DFT results

AlN (wurtzite), Ca content 8.33% and Sn content 8.33% of cation sites (relaxed lattice parameters and positions (zero stress), one Al<sub>40</sub>Ca<sub>4</sub>Sn<sub>4</sub>N<sub>48</sub> SQS, no configurational averaging) was studied in r2SCAN+rVV10, where its static relative permittivity ε<sub>r</sub> normal to c at constant strain equals 8.58 and its static dielectric constant along c at fixed strain equals 10.32.

Within ωB97X-D3(BJ), gaseous CHI (name: iodomethylene) (remark: a ground state's spin is unsure) is found to have a zero-point energy of 0.284 eV.

Within LAK + Boltzmann transport with a constant mean free path, hexagonal B<sub>2</sub>Re (at the r2SCAN equilibrium geometry) (remark: not checked against measurements) is found to have a three-axis average of the transverse orbital MR at a field-mean free path product of 100 T nm of 0.15 %, a three-axis average of the transverse orbital MR at a field-mean free path product of 1000 T nm of 7.6 %, an orbital magnetoresistance with field parallel to current (average of three axes, B times mean free path = 100 T nm) of 0.062 % and an orbital magnetoresistance with field parallel to current (average of three axes, B times mean free path = 1000 T nm) of 3.6 %.

Within r2SCAN+rVV10, a free-standing (110) film of 8 cation layers cut from monoclinic (P21/c) Hf0.5Zr0.5O2 (Hf and Zr in alternate planes, bare) (remark: not checked against measurements; the k-mesh can miss a band edge) is found to have a depth of the valence band maximum below the higher of the two surface vacuum levels of 5.97 eV, an ionization energy (IE) on the side with the lower vacuum energy of 5.93 eV, an electron affinity E<sub>ea</sub> of the termination with the higher vacuum energy of 1.84 eV, an E<sub>vac</sub> − E<sub>CBM</sub> on the side where the vacuum level is lower of 1.80 eV and a calculated band gap (counting any surface states) of 4.1 eV.

A surface N atom (bonded to H and Si, and to Si of the adsorbate; donating an H bond to N; level with the adsorbate-free surface's top heavy atom) beside the adsorbed product of the step N-H* + SiMe3Cl → N-SiMe2Cl* + CH4 on (0001) surface of β-Si<sub>3</sub>N<sub>4</sub> with NH<sub>2</sub> and NH coverages of 6.0 and 6.0 nm⁻² (coverage 0.67 × 10¹⁴ cm⁻²) was studied in r2SCAN ΔSCF on r2SCAN+rVV10 geometries (remark: its lab check passed, but had no case like this; the product may have lower forms), where its N 1s binding energy (referenced to the vacuum level of the adsorbate-free surface, calibrated to one measured line) equals 401.23 eV, its N 1s core-level shift with respect to the substrate line equals 0.81 eV, its initial-state contribution to the N 1s core-level shift relative to the substrate peak equals 0.41 eV and its N 1s final-state shift vs. the substrate line equals 0.40 eV.

Within RPBE-D3//r2SCAN+rVV10, acetone adsorbed on amorphous SiO2 with 4.1 Si-CH3 per nm² (coverage 0.69 per nm², reacted: C4H9O (with CH3 from the surface, on Si)) (remark: not checked against measurements; one small patch, and a learned potential made the glass; other products may be lower) is found to have an E<sub>ads</sub> for reactive adsorption from the gas phase (negative if exothermic) of -1.27 eV.

Within harmonic transition-state theory on r2SCAN+rVV10//rev-vdW-DF2, the reaction Ru(chd)(CO)3* + O* → Ru(CO)3* + cyclo[CH(O)CH2CH2CHCHCH]* on Ru(0001) (chd: 1,3-cyclohexadiene) (remark: the same calculation in rev-vdW-DF2 missed its lab check on barriers; only an estimate, as no saddle converged) is found to have a base-10 logarithm of the per-site forward rate constant in s⁻¹ at 200 °C and unit coverages of -15.3, a base-10 logarithm of the per-site forward rate constant in s⁻¹ at 300 °C and unit coverages of -9.9, a base-10 logarithm of the per-site forward rate constant in s⁻¹ at 400 °C and unit coverages of -6.1 and a log10 k<sub>b</sub> (s⁻¹ per site, unit coverages) at 300 °C of -7.7.

the reaction SiHClI<sub>2</sub>(g) + e⁻ → SiClI<sub>2</sub>⁺(g) + H(g) + 2e⁻ was studied in r2SCAN-D4//ωB97X-D3(BJ) (remark: not checked against measurements), where its thermochemical reaction threshold ΔE(0 K) equals 10.91 eV.

the TaF<sub>5</sub> + SiH<sub>3</sub> → TaF<sub>4</sub> + SiH<sub>3</sub>F reaction with all species adsorbed on Si-terminated TaSi<sub>2</sub>(10-12) was studied in rev-vdW-DF2 (remark: the saddle is only one stage's, and another may be higher; DFT didn't follow the whole path), where its Ta-F bond length in the transition state (breaking bond) equals 3.36 Å, its d(F–Si) at the transition state for the incipient bond equals 1.63 Å, its TS imaginary mode frequency with a frozen slab (absolute value) equals 45 1/cm, its q<sub>Bader</sub>(ads) at the TS equals -0.67 e and its zero-point energy correction to the forward activation energy equals 0.00 eV.

Within LAK with a full core hole on r2SCAN geometries, an O atom (neighbours Ga at 1.86 Å (which has 5 O), Zn at 2.13 Å (5 O), In at 2.23 Å (6 O), In at 2.34 Å (6 O)) in InGaZnO<sub>4</sub> (amorphous) (sample 6, generated by quenching, no defect introduced, smeared by 1 eV, energy axis anchored to the peak position measured for ZnO) (remark: not checked against measurements; a learned potential made the glass) is found to have an oxygen K-edge photoabsorption cross section at peak 1 of 3 of 1.29 Mb, an O K-edge absorption cross section at the 2nd of 3 peaks of 0.51 Mb and an oxygen K-edge X-ray absorption cross section at peak 3 of 3 of 0.46 Mb.

Cl–H bond scission in HCl* to give Cl* and H* on Si-terminated tetragonal MoSi<sub>2</sub>(112) in the presence of 14.5 preadsorbed O per nm² (A = 1.24 nm²) was studied in harmonic transition-state theory on optB88-vdW//rev-vdW-DF2 (remark: the same calculation in rev-vdW-DF2 missed its lab check on clean surfaces' barriers; the layer has a lower arrangement that the search missed; the surface itself rearranges; the layer rearranges into a higher form than its reference, and a lower one may exist; may include a further rebuilding of the surface), where its log₁₀ of the reaction probability per gas-surface collision at 300 °C, without blocking by the layer equals -3.7.

Within r2SCAN-D4//PBE0-D3(BJ), the gas-phase reaction LaCl2(OMe) → LaCl2 + OMe (remark: not checked against measurements) is found to have a ΔH<sub>diss</sub>(298 K) of the bond of 466.4 kJ mol⁻¹.

Within GGA-PBEsol, SrTiO<sub>3</sub> perovskite (-0.5% biaxially strained (001) film, Cm structure) (remark: not checked against measurements; its symmetry isn't settled) is found to have an energy cost of straining the stress-free cell of 0.6 meV per formula unit and an in-plane stress (σ<sub>xx</sub> + σ<sub>yy</sub>)/2 (tensile positive) of -0.6 GPa.

An ordered monolayer of the amine C6H7N (R-NH2 → RNH2*, R = phenyl) on pristine Cu(111) (5.21 molecules/nm², 2 per cell) was studied in rev-vdW-DF2 (remark: not every molecule is bonded to the surface), where its number of adsorbate–surface bonds averaged over the molecules equals 0.5 per molecule and its N–Cu adsorption bond length (N of the molecule, Cu of the surface) equals 2.18 Å.

A surface Ru atom (bonded to 6 Al and 4 Ru, and to C and O of the adsorbate; 0.1 Å above the adsorbate-free surface's top heavy atom; one of 2 alike) beside intact adsorbed Co(CO)3(NO) on RuAl(110) (clean surface) (coverage 1.00 × 10¹⁴ cm⁻²) was studied in r2SCAN+rVV10 (remark: at best metastable, as a reacted form is lower), where its shortest Ru-Al bond distance equals 2.51 Å, its longest Ru-Al bond distance equals 2.65 Å, its d<sub>min</sub>(Ru–Ru) equals 2.92 Å, its maximum Ru–Ru bond length equals 3.09 Å, its Ru–C bond length to the adsorbate equals 2.22 Å and its Ru–O bond length to the adsorbate equals 2.30 Å.

Within DD-r2SCAN, Pt at a substitutional site in diamond cubic Si in #227 (spin magnetic moments of 1 and 0 μB in charge states +1 and 0, respectively) (remark: the spin is unsure; the carrier changes its orbital on the way; such barriers missed their lab check, and real ones can be far lower) is found to have a Marcus barrier for hole capture in charge state 0 of 0.07 eV.